Task: estimate the DFT-PBE result for ZnTe (F4̄3m).
Answer: calculated band gap 1.10 eV
Measurements on it find a band gap of 2.26 eV (bulk).

Q: What does PET-MAD-S 1.6 (machine-learned potential) give for the (100) surface of ZrTiGeSi3 (C2) (6.5 Å film)?
A: The surface energy is 1.59 J/m².